Calculated properties

According to r2SCAN+rVV10, a neutral germanium monovacancy (V$_{Ge}$) in GaCo$_{2}$Ge (#225) (supercell of 32 atoms) (remark: doubtful) has a net spin magnetisation per cell of 9.656 μB.